Computed values

Task: estimate the DD-PBE0 on HSE06 geometries result for N on O's site next to Sr on Zr's site in monoclinic ZrO2 (P21/c) (charge +2, spin 1/2, on the O site with 3 Zr at a mean 2.09 Å, about C1 symmetry, nucleus: Zr with 7 O at 2.01 to 2.32 Å and 1 N at 2.63 Å, 2.63 Å from the atom with the most spin).
Answer: quadrupole coupling eQVzz/h of ⁹¹Zr 54.3 MHz and net spin on the atom (in its Voronoi cell) 0.000 electrons